{"compound": "Na₇SbO₆", "space_group": "R3", "method": "r2SCANh", "electronic permittivity": 2.77, "lowest optical vibration at Γ [cm⁻¹]": 76, "highest vibration at Γ, with the longitudinal shift [cm⁻¹]": 628}
{"compound": "Cs₃TlS₂O₈", "space_group": "P3̄m1", "method": "r2SCAN", "electronic permittivity": 2.69, "highest vibration at Γ, with the longitudinal shift [cm⁻¹]": 1208}
{"compound": "ZnNa₂SiO₄", "space_group": "Pc", "method": "r2SCAN", "electronic permittivity": 2.63, "lowest optical vibration at Γ [cm⁻¹]": 100, "highest vibration at Γ, with the longitudinal shift [cm⁻¹]": 988, "mean frequency of the polar vibrations [cm⁻¹]": 289}
{"compound": "cubic double perovskite WZnBa₂O₆", "method": "r2SCAN0", "electronic permittivity": 4.13, "lowest optical vibration at Γ [cm⁻¹]": 125, "highest vibration at Γ, with the longitudinal shift [cm⁻¹]": 856}
{"compound": "olivine-type Ca₂GeO₄", "method": "r2SCAN", "electronic permittivity": 3.01, "lowest optical vibration at Γ [cm⁻¹]": 70, "highest vibration at Γ, with the longitudinal shift [cm⁻¹]": 800}
{"compound": "Ba3ZnNb2O9", "space_group": "P-3m1", "method": "r2SCANh", "electronic permittivity": 4.50, "lowest optical vibration at Γ [cm⁻¹]": 97, "highest vibration at Γ, with the longitudinal shift [cm⁻¹]": 804}
{"compound": "ZrGd₂O₅", "space_group": "C2/c", "method": "HSE06, on the structure from r2SCAN", "electronic permittivity": 4.07}
{"compound": "Mg₂SeS", "space_group": "P4̄m2", "method": "HSE06", "electronic permittivity": 4.01, "lowest optical vibration at Γ [cm⁻¹]": 108, "highest vibration at Γ, with the longitudinal shift [cm⁻¹]": 394}
{"compound": "stannite CdCu₂SiTe₄", "space_group": "I4̄2m", "method": "r2SCANh", "electronic permittivity": 9.33, "lowest optical vibration at Γ [cm⁻¹]": 46, "highest vibration at Γ, with the longitudinal shift [cm⁻¹]": 370}
{"compound": "Nb₂Mg₄O₉", "space_group": "P3̄c1", "method": "HSE06", "electronic permittivity": 3.63, "lowest optical vibration at Γ [cm⁻¹]": 89, "highest vibration at Γ, with the longitudinal shift [cm⁻¹]": 825}
{"compound": "Ta₂MnZn₂O₈", "space_group": "C2/c", "method": "HSE06, on the structure from r2SCAN+U", "electronic permittivity": 4.19}
{"compound": "Ni₂Pr₃BaO₈", "space_group": "Amm2", "method": "PBEsol+U, on the structure from r2SCAN+U", "electronic permittivity": 10.30}
{"compound": "CuGd₃O₆", "space_group": "Cmmm", "method": "HSE06, on the structure from r2SCAN+U", "electronic permittivity": 4.62}
{"compound": "Cu₃YTe₃", "space_group": "R3̄", "method": "r2SCAN", "electronic permittivity": 11.84, "lowest optical vibration at Γ [cm⁻¹]": 34, "highest vibration at Γ, with the longitudinal shift [cm⁻¹]": 190, "mean frequency of the polar vibrations [cm⁻¹]": 93}
{"compound": "Hg2BeTe3", "space_group": "Imm2", "method": "r2SCAN", "electronic permittivity": 10.97, "lowest optical vibration at Γ [cm⁻¹]": 22, "highest vibration at Γ, with the longitudinal shift [cm⁻¹]": 441, "mean frequency of the polar vibrations [cm⁻¹]": 65}
{"compound": "scheelite-type KIO₄", "method": "HSE06", "electronic permittivity": 2.45, "lowest optical vibration at Γ [cm⁻¹]": 65, "highest vibration at Γ, with the longitudinal shift [cm⁻¹]": 906}
{"compound": "Cu2InGaS4", "space_group": "I-42m", "method": "r2SCANh", "electronic permittivity": 6.82, "lowest optical vibration at Γ [cm⁻¹]": 75, "highest vibration at Γ, with the longitudinal shift [cm⁻¹]": 373}
{"compound": "MoSrBa₂O₆", "space_group": "P2₁/c", "method": "r2SCANh", "electronic permittivity": 4.16, "lowest optical vibration at Γ [cm⁻¹]": 44, "highest vibration at Γ, with the longitudinal shift [cm⁻¹]": 799}
{"compound": "SnTiO₄", "space_group": "I4₁md", "method": "r2SCAN", "electronic permittivity": 5.36, "lowest optical vibration at Γ [cm⁻¹]": 79, "highest vibration at Γ, with the longitudinal shift [cm⁻¹]": 779, "mean frequency of the polar vibrations [cm⁻¹]": 95}
{"compound": "TiZr₂O₆", "space_group": "Pbcn", "method": "r2SCAN", "electronic permittivity": 5.41, "lowest optical vibration at Γ [cm⁻¹]": 71, "highest vibration at Γ, with the longitudinal shift [cm⁻¹]": 847, "mean frequency of the polar vibrations [cm⁻¹]": 128}
{"compound": "Sr3MoO6", "space_group": "Cmc21", "method": "r2SCAN", "electronic permittivity": 3.23, "lowest optical vibration at Γ [cm⁻¹]": 38, "highest vibration at Γ, with the longitudinal shift [cm⁻¹]": 904, "mean frequency of the polar vibrations [cm⁻¹]": 105}
{"compound": "kesterite ZnAg₂GeS₄", "method": "HSE06", "electronic permittivity": 5.77, "lowest optical vibration at Γ [cm⁻¹]": 37, "highest vibration at Γ, with the longitudinal shift [cm⁻¹]": 406}
{"compound": "Ti3Ge7O20", "space_group": "Cmmm", "method": "r2SCAN", "electronic permittivity": 4.89, "lowest optical vibration at Γ [cm⁻¹]": 85, "highest vibration at Γ, with the longitudinal shift [cm⁻¹]": 836, "mean frequency of the polar vibrations [cm⁻¹]": 215}
{"compound": "LuLaO₃", "space_group": "Pnma", "method": "r2SCAN", "electronic permittivity": 4.35, "lowest optical vibration at Γ [cm⁻¹]": 75, "highest vibration at Γ, with the longitudinal shift [cm⁻¹]": 623}
{"compound": "Cu₂B₂Se₃S", "space_group": "C2", "method": "r2SCANh", "electronic permittivity": 7.87, "lowest optical vibration at Γ [cm⁻¹]": 79, "highest vibration at Γ, with the longitudinal shift [cm⁻¹]": 649}
{"compound": "Zn2GeS4", "space_group": "I-4", "method": "HSEsol", "electronic permittivity": 5.53, "lowest optical vibration at Γ [cm⁻¹]": 101, "highest vibration at Γ, with the longitudinal shift [cm⁻¹]": 431}
{"compound": "Cd₃MgS₄", "space_group": "P4̄3m", "method": "HSEsol", "electronic permittivity": 4.85, "lowest optical vibration at Γ [cm⁻¹]": 57, "highest vibration at Γ, with the longitudinal shift [cm⁻¹]": 368}
{"compound": "Ti₄Sr₃RaO₁₂", "space_group": "I4mm", "method": "r2SCANh", "electronic permittivity": 5.08, "lowest optical vibration at Γ [cm⁻¹]": -79, "highest vibration at Γ, with the longitudinal shift [cm⁻¹]": 800}
{"compound": "Hf₁₅BaO₃₁", "space_group": "P1", "method": "PBE0", "electronic permittivity": 4.20, "lowest optical vibration at Γ [cm⁻¹]": 61, "highest vibration at Γ, with the longitudinal shift [cm⁻¹]": 808}
{"compound": "Pr₂SiO₄CN₂", "space_group": "P1̄", "method": "r2SCANh", "electronic permittivity": 3.62, "lowest optical vibration at Γ [cm⁻¹]": 64, "highest vibration at Γ, with the longitudinal shift [cm⁻¹]": 2156}
{"compound": "rutile TiO₂", "space_group": "P4₂/mnm", "method": "r2SCAN", "electronic permittivity": 6.99, "lowest optical vibration at Γ [cm⁻¹]": 75, "highest vibration at Γ, with the longitudinal shift [cm⁻¹]": 812, "mean frequency of the polar vibrations [cm⁻¹]": 85, "experiment": "electronic permittivity = 7.37 (rutile, weighted mean over directions)"}
{"compound": "Rb₂As₃", "space_group": "Fmmm", "method": "HSE06", "electronic permittivity": 4.90, "lowest optical vibration at Γ [cm⁻¹]": 20, "highest vibration at Γ, with the longitudinal shift [cm⁻¹]": 295}